DFT results

C₂H₅* dissociation into CH₃* and CH₂* on Mo(321)
functional: optB88-vdW//rev-vdW-DF2
remark: not checked against measurements
reaction energy (each species adsorbed separately): -0.18 eV

Cu(111) (clean surface), reaction [C5H7O2]* + Hf(NEtMe)4 → NEtMe* + [C5H7O2]Hf(NEtMe)3* (Hf(NEtMe)4 = tetrakis(ethylmethylamido)hafnium) at a full inhibitor layer of acetylacetone (enol) (bound by Hacac → C5H7O2* + ½ H2; 2.7 per nm²), less one molecule per cell,, lateral cell area: 1.48 nm²
functional: r²SCAN+rVV10
remark: not checked against measurements; a product has no bond to the surface, and might desorb
reaction energy (from the separated reactants to the adsorbed products): -1.98 eV

elementary step CHCCCH₂CHC* + O* → CHCCCHCHC* + OH* on Rh(211)
functional: r²SCAN+rVV10//rev-vdW-DF2
remark: not checked against measurements; the slab's lower magnetic state isn't used
reaction energy (each species adsorbed separately): -0.31 eV

amorphous MoO₃ with 4.1 OH/nm² (model of the native oxide on Mo), reaction [C6H6N]* + MoCl5 → Cl* + [C6H6N]MoCl4 at a full inhibitor layer of aniline (bound by aniline + OH* → C6H6N* + H2O; 2.7 per nm²), lateral cell area: 1.46 nm²
functional: optB88-vdW//r²SCAN+rVV10
remark: not checked against measurements; one patch of a glass that a learned potential made
reaction energy (from the separated reactants to the adsorbed products): -0.15 eV

H abstraction from H₂O* by Me-amd* yielding OH* and HMe-amd* on the (10-11) surface of ruthenium, HMe-amd: N,N'-dimethylacetamidine, Me-amd: N,N'-dimethylacetamidinate
functional: RPBE//rev-vdW-DF2
remark: not checked against measurements
reaction energy (each species adsorbed separately): -0.16 eV

surface reaction W(cyclo[CCHCHCHCH])_ads → W_ads + cyclo[CCHCHCHCH]_ads on W(110)
functional: r²SCAN+rVV10//rev-vdW-DF2
remark: this method puts whole depositions too far uphill
reaction energy (each species adsorbed separately): -0.05 eV

otherwise clean Si0.75Ge0.25(001)-2×1, reaction Cl* + H* → HCl(g) (recombinative desorption) at the two atoms of one dimer (Si-Cl and Si-H), 2.41 nm² cell
functional: RPBE//r²SCAN+rVV10
remark: not checked against measurements; one random arrangement of the alloy; the surface rearranged as it relaxed
reaction energy (to the separated products): 2.27 eV
reaction energy (to the adsorbed products, before desorption): 2.24 eV
desorption energy of the gaseous product: 0.04 eV

amorphous Si₂N₂O network, reaction Si-N + NH3 → Si-NH2 + H-N of one molecule with one Si-N bond, lowest among the bonds of this kind examined
functional: PBE0-D3(BJ) on r²SCAN+rVV10 geometries
remark: the same calculation in r2SCAN+rVV10 missed its lab check on reaction energies; a learned potential made the glass
reaction energy (from the free gas and the empty glass, negative if favourable): -1.28 eV

reaction C2H2* → 2 CH* on Si-terminated C49-TiSi2(021) (axes a < c < b)
functional: rev-vdW-DF2
remark: not checked against measurements
reaction energy (each species adsorbed separately): -0.75 eV

the reaction SiN* → N* + Si* on Al-terminated θ-CuAl2(001)
functional: rev-vdW-DF2
remark: not checked against measurements
reaction energy (each species adsorbed separately): -0.86 eV

clean GaAs(111)A-2×2, reaction CBr4(g) → CBr3* + Br* (dissociative adsorption; CBr3 goes to the As atom and Br to the Ga atom) at two bonded surface atoms (bare Ga and bare As), 1.66 nm² cell
functional: HSE06-D3(BJ)//r²SCAN+rVV10
remark: not checked against measurements; other bonds change too
reaction energy (from the separated reactants to the product): -1.79 eV

adsorbed NbF₅ + adsorbed Si → adsorbed NbF₄ + adsorbed SiF on Si-terminated NbSi₂(10-12)
functional: RPBE//rev-vdW-DF2
remark: this method puts whole depositions too far uphill
reaction energy (each species adsorbed separately): -1.53 eV

Si₂₈B₂₄N₅₄C₈H₁₀ model of amorphous SiBCN with 8 at.% hydrogen, reaction Si-C + H2O → Si-OH + H-C of one molecule with one Si-C bond, single site selected for low ETS, d(Si–C) = 1.82 Å, attacked Si bonded to 3 N + 1 C, leaving C to 1 B + 2 Si at θ = 106°, 133° from this bond
functional: r²SCAN+rVV10
remark: this method missed its lab check on reaction energies; the glass is a bond-switching model; other bonds change too; this glass's gap and easiest reactions may be those of defects; the attacked bond doesn't fully break; counted from a lower form of the glass
reaction energy (from the free gas and the empty glass, negative if favourable): -0.89 eV

amorphous SiO2 with 4.1 OH per nm², reaction [C4H7O2]* + Ru(tmm)(CO)3 → [C4H7O2]Ru(tmm)(CO)2* + CO (Ru(tmm)(CO)3 = tricarbonyl(trimethylenemethane)ruthenium) at a full inhibitor layer of butanoic acid (bound by nPrCOOH + OH* → C4H7O2* + H2O; 3.4 per nm²), less one molecule per cell,, 1.45 nm² cell
functional: HSE06-D3(BJ)//r²SCAN+rVV10
remark: not checked against measurements; one patch of a glass that a learned potential made; the separated products may be too high; the slab has a lower form
reaction energy (from the separated reactants to the separated products): 0.93 eV

CHNH₂* -> CHNH* + H* on RhSi(011) with the MnP structure, Si-terminated, in the b < a < c setting
functional: optB88-vdW//rev-vdW-DF2
remark: not checked against measurements
reaction energy (each species adsorbed separately): -0.17 eV

bond scission in Mo(NH₂)I* to give MoI* and NH₂* on a β-Mo₂N(001) slab terminated by Mo and N atoms
functional: rev-vdW-DF2
remark: this method puts whole depositions too far uphill; the program warned about an electronic state
reaction energy (each species adsorbed separately): 0.72 eV

the reaction CH3OH* → CH2OH* + H* on Ir(211)
functional: RPBE//rev-vdW-DF2
remark: not checked against measurements
reaction energy (each species adsorbed separately): -0.65 eV

the reaction chd* → cyclo[CH2CHCHCHCHCH]* + H* on Si-terminated hexagonal MoSi2(10-11), chd: 1,3-cyclohexadiene
functional: optB88-vdW//rev-vdW-DF2
remark: not checked against measurements
reaction energy (each species adsorbed separately): 0.28 eV

the reaction SiFCH3* → SiCH3* + F* on Si-terminated CoSi2(111)
functional: rev-vdW-DF2
remark: not checked against measurements
reaction energy (each species adsorbed separately): 0.16 eV

reaction SiI* + H* → HI* + Si* on Si-terminated TaSi₂(10-12)
functional: rev-vdW-DF2
remark: not checked against measurements
reaction energy (each species adsorbed separately): 1.37 eV

otherwise H-covered Si(110), reaction SnH3* → SnH* + H2(g) (elimination from an adsorbed fragment; the group's H leaves with one of its own H atoms) at two bonded surface atoms (Si-SnH3 and Si-H), 1.25 nm² cell
functional: HSE06-D3(BJ)//r²SCAN+rVV10
remark: not checked against measurements; the surface rearranged as it relaxed
reaction energy (to the separated products): 0.55 eV
reaction energy (to the adsorbed products, before desorption): 0.42 eV
desorption energy of the gaseous product: 0.13 eV

Si(001)-(2×1) with no spectator adsorbates around the reaction site, reaction Cl* + H* → HCl(g) (recombinative desorption) at neighbouring atoms of two dimers in one row (Si-Cl and Ge-H), 2.36 nm² slab cell
functional: rev-vdW-DF2//r²SCAN+rVV10
remark: not checked against measurements; the reference surface relaxed to a lower form
reaction energy (to the separated products): 1.85 eV

decomposition of surface-bound Co(CH₃C(O)CHC(CH₂)O)(acac) to adsorbed cobalt mono(acetylacetonate) and adsorbed CH₃C(O)CHC(CH₂)O on the cobalt (0001) surface, acac: acetylacetonate
functional: rev-vdW-DF2
remark: this method puts whole depositions too far uphill
reaction energy (each species adsorbed separately): 0.42 eV

4H-SiC(11-20) that is otherwise covered with H, reaction CH3* → CH2* + H* (decomposition of an adsorbed fragment; the group's H moves to a surface C atom that is bonded to its site) at two bonded surface atoms (Si-CH3 and bare C), 1.07 nm² slab cell
functional: RPBE//r²SCAN+rVV10
remark: not checked against measurements
reaction energy: 0.11 eV